Calculated properties

YAgTeSe (Cmm2) was studied in PBE0 (remark: doubtful: it includes the strain energy of another functional's geometry), where its excess enthalpy over a mechanical mixture of P-421m YAgSe₂ and P-421m YAgTe₂ equals 12.87 meV atom⁻¹.